crystal, system, theory, remark, result
clean Ru(0001) surface, "band of the antisymmetric C-H stretch of CH3 bonded to three Ru (2 modes per cell) at the reacting site after the step GaMe3 → GaMe2* + Me*, 1.0 nm² supercell", r2SCAN+rVV10, not checked against measurements; the product may have lower forms, IR intensity per cell with the field normal to the surface 0.1 km/mol
otherwise H-covered Si(001)-2×1, "band of the Si-B stretch of BH2 bonded to two Si (one mode per cell) at the reacting site after the step BH3(g) → BH2* + H* (at neighbouring atoms of two dimers in one row (bare Si and bare Si)), 2.4 nm² cell", PBEsol, "not checked against measurements; the product may have lower forms; rough, from few k-points", "infrared intensity per cell, sum of the two in-plane polarizations 6.6 km/mol"
"clean (001) surface of Si0.75Ge0.25, 2×1-reconstructed", "band of the antisymmetric P-H stretch of PH2 bonded to Si (one mode per cell) at the reacting site after the step PH3(g) → PH2* + H* (at the two atoms of one dimer (bare Si and bare Si)), 2.4 nm² supercell", PBEsol, "not checked against measurements; the product may have lower forms; rough, from few k-points", "infrared intensity per cell, sum of the two in-plane polarizations 3.1 km/mol"
hydroxylated (001)-oriented monoclinic HfO2 surface with 7.6 × 10¹⁴ bridging OH/cm², "band of the bend of OH bonded to two Hf (the 2nd highest in wavenumber of 3 such; 3 modes per cell) at the reacting site after the step O-H* + O-MoO2Cl* → (O)2MoO2* + HCl (earlier: MoO2Cl2 binds at O-H and loses Cl as HCl), 1.1 nm² supercell", rev-vdW-DF2, not checked against measurements; the product may have lower forms, IR intensity per cell with the field normal to the surface 33 km/mol
clean Ir(111) surface, "band of the bend of CH bonded to two C and Ir (the 5th highest in wavenumber of 5 such; 3 modes per cell) at the reacting site before the step C5H5* + H* → CpH (earlier: CpH dissociates at a bond to H), 1.0 nm² supercell", r2SCAN+rVV10, not checked against measurements, IR intensity per cell with the field normal to the surface 20 km/mol
alpha-cristobalite SiO2 (101) surface carrying 4.9 × 10¹⁴ single silanols/cm², "band of the symmetric C-H stretch of CH3 bonded to C (2 modes per cell) at the reacting site after the step O-H* + Hf(MeCp)2Me(OMe) → O-Hf(MeCp)2Me* + MeOH, 1.6 nm² supercell", rev-vdW-DF2, not checked against measurements; the product may have lower forms, IR intensity per cell with the field normal to the surface 0.1 km/mol
amorphous InGaZnO4 with 6.9 OH per nm², "band of the O-H stretch of OH bonded to two Zn (one mode per cell) at the reacting site after the step O-H* + O-SiH2(NEt2)* → (O)2SiH2* + HNEt2 (earlier: SiH2(NEt2)2 binds at O-H and loses NEt2 as HNEt2), 1.2 nm² cell", rev-vdW-DF2, "not checked against measurements; one small patch, and a learned potential made the glass; the product may have lower forms", IR intensity per cell with the field normal to the surface 22 km/mol
"Ge(100)-(2×1) with 0.5 ML OH and 0.5 ML H (one of each on every dimer, OH all on one side of the row)", "band of the O-H stretch of OH bonded to Ge (one mode per cell) at the reacting site after the step O-H* + SiMe3(NMe2) → O-SiMe3* + HNMe2, 1.3 nm² supercell", rev-vdW-DF2, not checked against measurements; the product may have lower forms, IR intensity per cell with the field normal to the surface 16 km/mol
hydroxylated α-Al2O3(0001) with a bridging OH density of 15.3 nm⁻², "band of the Al-O stretch of OH bonded to two Al (mixed with the bend of OH bonded to two Al; 3 modes per cell) at the reacting site after the step O-H* + MoCl5 → O-MoCl4* + HCl, 1.4 nm² supercell", r2SCAN+rVV10, "not checked against measurements; the product may have lower forms; less sure, as it couples to atoms that were held", IR intensity per cell with the field normal to the surface 26 km/mol
bare Au(111), "band of the symmetric N-C stretch of CH3 bonded to N (one mode per cell) at the reacting site after the step SiMe3(NMe2) → SiMe3* + NMe2*, 1.2 nm² cell", PBEsol, not checked against measurements; the real surface's full reconstruction is left out; the product may have lower forms, IR intensity per cell with the field normal to the surface 10 km/mol
clean Cu(110) surface, "band of the rock of CH3 bonded to N (the 2nd highest in wavenumber of 4 such; one mode per cell) at the reacting site after the step SiMe3(NMe2) → SiMe3* + NMe2*, 1.1 nm² supercell", r2SCAN+rVV10, not checked against measurements; the product may have lower forms, IR intensity per cell with the field normal to the surface 0.0 km/mol
clean Mo(110) surface, "band of the skeletal bend at CH bonded to two C and two Mo (the lower in wavenumber of 2 such; 2 modes per cell) at the reacting site before the step C5H5* → C5H4* + H* (earlier: Cp is adsorbed alone), 1.1 nm² supercell", r2SCAN+rVV10, not checked against measurements, IR intensity per cell with the field normal to the surface 0.0 km/mol